Computed values

Formula & Space group & Case & Method & Result \\
\hline
LiAlTe$_{2}$ & Pna2$_{1}$, No. 33 & - & HSE & calculated VBM–CBM gap 3.1 eV \\
GdSc$_{3}$O$_{6}$ & Pcca, No. 54 & - & r²SCAN & volumetric mass density 5.04 g/cm3; formation energy with respect to competing phases 40 meV per atom; atomization energy per atom 7.10 eV/atom \\
Ti$_{2}$GeSi$_{3}$ & C222$_{1}$, No. 20 & (111) face & r²SCAN & surface energy per unit area 1.7 J m-2 \\
PbB$_{4}$O$_{7}$ & Pmn2$_{1}$, No. 31 & - & r2SCANh & net spin moment 0.0 μB/atom \\